* amorphous InGaZnO4 (a-InGaZnO4), In atom (bonded to 6 O; 3.30 Å from the defect) at an O vacancy holding two H (charge 0; as two H on metals; the missing O was bonded to 2 In and 1 Zn; nearest metals In at 2.0 Å, In at 2.4 Å, Zn at 3.2 Å, Ga at 3.3 Å and Ga at 3.6 Å): r2SCAN (remark: not checked against measurements; a learned potential made the glass; with the core hole its sign may differ) initial-state contribution to the In 1s binding energy shift from the average over In atoms in the defect-free film -0.17 eV, ΔEB(In 1s, initial state) with respect to the same site in the defect-free cell -0.11 eV